DFT results

formula  symmetry  system  method  remark  result
WMoGe2Si2  P4mm  neutral Ge-on-Si antisite (next to 5 Ge, 4 Mo and 1 W), 24-atom cell  GGA-PBEsol  -  DOS within ~0.4 eV of E_F 0.196 states/eV per atom
hafnium titanium iridium silicide Hf₂Ti₅IrSi₈  Pm  neutral vacant titanium site (site 3 of 5), 32 atoms per supercell  GGA-PBEsol  -  DOS within ~0.4 eV of E_F 0.466 states/eV per atom
tin oxide SnO  Pmmn  gallium-for-tin substitution, doped with 25% gallium and biaxially strained by -1.6% in the (100) plane  AM05  -  DOS within ~0.4 eV of E_F 0.189 states/eV per atom
Ta-W compound TaW  Cmmm  -  GGA-PBE  -  DOS within ~0.4 eV of E_F 0.724 states/eV per atom
cubic Laves phase HfZn₂  -  gold-for-zinc substitution, 1/16 substitution  GGA-PBEsol  -  DOS within ~0.4 eV of E_F 0.898 states/eV per atom
rock-salt HfC  Fm3̄m  manganese-for-hafnium substitution, 1/16 substitution  GGA-PBE  -  DOS within ~0.4 eV of E_F 0.152 states/eV per atom; spin polarization ratio near the Fermi energy -0.40 %; total spin moment m_s of the cell 2.764 μ_B; largest on-site spin moment 2.573 μ_B
Nb6InSn  Pm-3  neutral Sn-on-In antisite, 32-atom cell  RPBE  doubtful  DOS within ~0.4 eV of E_F 1.165 states/eV per atom
osbornite (TiN)  -  neutral vacant titanium site, 32 atoms per supercell  LAK  -  DOS within ~0.4 eV of E_F 0.407 states/eV per atom
TiMoS₂Te₂  P3m1  scandium-for-titanium substitution, 1/4 substitution  rev-vdW-DF2  -  DOS within ~0.4 eV of E_F 0.390 states/eV per atom
Sr2HfRuO6  C2/m  -  GGA-PBEsol  -  DOS within ~0.4 eV of E_F 0.298 states/eV per atom; spin polarization ratio near the Fermi energy -66.49 %; largest on-site spin moment 1.381 μ_B
MoCr3O8  Pm  -  optB88-vdW  -  DOS within ~0.4 eV of E_F 0.366 states/eV per atom; spin polarization ratio near the Fermi energy 65.87 %; largest on-site spin moment 2.434 μ_B
tantalum niobium carbide TaNbC₂  P6̄  -  GGA-PBEsol  doubtful: the cell's symmetry or starting geometry may have kept it from a lower structure  DOS within ~0.4 eV of E_F 0.589 states/eV per atom
barium platinum silicide BaPtSi  P2₁3  neutral antisite silicon on the platinum sublattice, 24 atoms per supercell  LDA  -  DOS within ~0.4 eV of E_F 0.359 states/eV per atom
W-Mo compound W₆Mo  P1̄  -  GGA-PBE  -  DOS within ~0.4 eV of E_F 0.507 states/eV per atom
SnPbSi4C5Ge  Cm  -  GGA-PBEsol  -  DOS within ~0.4 eV of E_F 0.135 states/eV per atom
GeSi₂C₂Sn  P3m1  -  GGA-PBEsol  -  DOS within ~0.4 eV of E_F 0.136 states/eV per atom
hcp Co  P6₃/mmc  substitutional iron impurity, doped with 4.17% iron and biaxially strained by -3% in the (0001) plane  GGA-PBE  -  DOS within ~0.4 eV of E_F 0.975 states/eV per atom; spin polarization ratio near the Fermi energy -60.05 %; total spin moment m_s of the cell 39.82 μ_B; largest on-site spin moment 2.522 μ_B
Ag-Rh compound AgRh  P4/mmm  -  GGA-PBE  -  DOS within ~0.4 eV of E_F 1.288 states/eV per atom; spin polarization ratio near the Fermi energy -21.53 %; largest on-site spin moment 0.527 μ_B
Pt-Sn compound Pt₂Sn₃  P6₃/mmc  neutral vacant tin site (10-fold site), 30 atoms per supercell  GGA-PBE  doubtful  DOS within ~0.4 eV of E_F 0.357 states/eV per atom
orthorhombic PtSi  Pnma  neutral Si interstitial, 32-atom cell  LDA  -  DOS within ~0.4 eV of E_F 0.331 states/eV per atom
titanium niobium aluminum carbide Ti₃Nb₃Al₂C₄  P3̄m1  -  GGA-PBE  -  DOS within ~0.4 eV of E_F 0.320 states/eV per atom
Li-Mg-Ga compound LiMg₂Ga  Fm3̄m  aluminum-for-lithium substitution, 1/8 substitution  LDA  doubtful: the k-mesh, or the interpolation on it, may be too coarse  DOS within ~0.4 eV of E_F 0.251 states/eV per atom
TaMoCN  P3m1  antimony-for-tantalum substitution (site 3 of 3), with 11.1% antimony  r²SCAN  -  DOS within ~0.4 eV of E_F 0.336 states/eV per atom
MoSiC2  R3m  Ga substituting for Si, 1 in 7  r²SCAN  -  DOS within ~0.4 eV of E_F 0.378 states/eV per atom
SrAlGe  P-6m2  neutral Al-on-Ge antisite, 24-atom cell  r²SCAN  -  DOS within ~0.4 eV of E_F 0.351 states/eV per atom
Ir-Pt-Al compound IrPtAl₂  P4/mmm  neutral antisite aluminum on the platinum sublattice, 32 atoms per supercell  r²SCAN+rVV10  -  DOS within ~0.4 eV of E_F 0.256 states/eV per atom
delafossite AuAlO₂  R3̄m  neutral vacant gold site, 28 atoms per supercell  GGA-PBEsol  doubtful  DOS within ~0.4 eV of E_F 0.141 states/eV per atom
cesium potassium tantalum chloride CsKTaCl₆  I4̄m2  -  LDA  doubtful: the average over energy may be far from the value at the Fermi level itself, and can even change the other way  DOS within ~0.4 eV of E_F 0.549 states/eV per atom
In  I4/mmm  -  LDA  -  DOS within ~0.4 eV of E_F 0.423 states/eV per atom
lautite (CuAsS)  Pnma  neutral antisite copper on the sulfur sublattice, 24 atoms per supercell  optB88-vdW  -  DOS within ~0.4 eV of E_F 0.159 states/eV per atom
SrZrB₄C₄  P4/m  -  GGA-PBEsol  -  DOS within ~0.4 eV of E_F 0.115 states/eV per atom
ZrMoSe4  P-6m2  -  GGA-PBE  doubtful  DOS within ~0.4 eV of E_F 0.247 states/eV per atom